Simulation summary

Ru2Al3 (No. 139), (001) face, 14.4 Å film
functional: PBE
surface energy: 1.3 J/m²

WMo (No. 65), (100) face, 9.5 Å film
functional: PBE
surface energy: 3.6 J/m²

SrCu2O3 (Cmmm), (100) surface, 3.9 Å film
functional: r2SCAN
surface energy: 1.0 J/m²

AlGaO3 (No. 161), (11-20) face, 9.7 Å film
functional: PBE+D4
remark: doubtful: it includes the strain energy of another functional's geometry
surface energy: 2.1 J/m²

Ni2CuAl (Pmm2), (110) surface, 4.2 Å film
functional: r2SCAN
remark: doubtful: it includes the strain energy of another functional's geometry
surface energy: 1.6 J/m²

γ-TiCu, (100) face, 6.2 Å film
functional: EAM (force field)
surface energy: 1.7 J/m²

Sn2STe (No. 8), (010) face, 8.5 Å film
functional: LDA
remark: doubtful: it includes the strain energy of another functional's geometry
surface energy: 0.4 J/m²

δ-TiH2 (No. 225), (110) face, 7.7 Å film
functional: AM05
remark: doubtful: it includes the strain energy of another functional's geometry
surface energy: 1.9 J/m²

stannite Cu2CdGeSe4 (I-42m), (100) surface, 14.3 Å film
functional: PBEsol
surface energy: 0.7 J/m²

GaVC2 (No. 186), (11-20) face, 4.9 Å film
functional: PET-OMAD-S (machine-learned potential)
surface energy: 2.0 J/m²

RuAs4 (No. 14), (010) face, 5.1 Å film
functional: PBE
surface energy: 0.6 J/m²

GaHg (No. 198), (001) face, 5.7 Å film
functional: PET-OMat-S (machine-learned potential)
surface energy: 0.2 J/m²